First-principles data

* CH₃CNC* → CH₂CNC* + H* on Ru(0001): rev-vdW-DF2 C-H distance in the transition state (breaking bond) 1.57 Å, magnitude of the transition state's imaginary frequency (rigid slab) 891 cm-1, net Bader charge on the adsorbate in the transition state -0.91 e, zero-point correction to the forward barrier -0.13 eV